DFT results

Formula & Symmetry & Theory & Formation energy [eV per atom] \\
\hline
intermetallic Ta$_{3}$V$_{8}$W & P3m1, trigonal & DFT-r2SCAN & -0.13 \\